crystal & symmetry & functional & remark & result \\
\hline
NaNpCl5 & C2/c & HSE06 & - & computed electronic band gap 3.2 eV \\
tetragonal TiY2Ge2 & P4/mbm & r2SCAN & - & Ge 4p orbital occupancy per atom 3.1; E_F-referenced center of mass of the occupied Ge 4p partial DOS -2.47 eV \\
monoclinic Zn6AuAg2 & C2/c & r2SCAN & - & ρλ figure of merit along the worst transport axis 12.8 ×10⁻¹⁶ Ω m² \\
monoclinic MgH2Se2O8 & P2_1/c & r2SCAN & - & m_h* (18° from a) 3.1 m_e; b-axis hole mass m_h,b 3.3 m_e; hole effective mass at 18° from the normal to the ab plane 11 m_e \\
Mg3PdCu2 & P-3m1 & r2SCAN & - & Pd 4d orbital occupancy per atom 9.7; E_F-referenced center of mass of the occupied Pd 4d partial DOS -3.30 eV; Cu 3d orbital occupancy per atom 9.9; E_F-referenced center of mass of the occupied Cu 3d partial DOS -3.11 eV \\
trigonal ZrFe2Ba3O9 & P-3m1 & r²SCAN+U & - & ρλ figure of merit along the worst transport axis 108 ×10⁻¹⁶ Ω m²; degree of transport spin polarisation 100 % \\
orthorhombic AlRh3Fe2 & Cmmm & r2SCAN & - & optical absorption per unit volume of a small spherical particle in water between 400 and 700 nm 11 μm²/μm³; optical absorption per unit volume of a small spherical particle in water between 700 and 1350 nm 4.4 μm²/μm³ \\
tetragonal Sn2Zr9Hf & P4/mmm & r2SCAN & - & imaginary part of the interband dielectric function at 3 eV 15; imaginary part of the interband dielectric function at 5 eV 9.2 \\
HoAlF6 & Fm-3m & r2SCAN & 4f levels left out & computed electronic band gap 8.1 eV \\
rhombohedral Ru3NiSb12 & R-3 & r²SCAN+rVV10 & - & DOS at E_F with SOC 0.59 per eV per atom \\
monoclinic V2CrCsO7 & P2/c & r²SCAN+U & - & average Bader charge of Cs 0.91 e; average Bader charge of Cr 1.91 e; average Bader charge of V 2.29 e; average Bader charge of O -1.06 e \\
hexagonal Ni12La2Si7 & P-6 & r2SCAN & - & DOS(E_F) 0.42 per eV per atom \\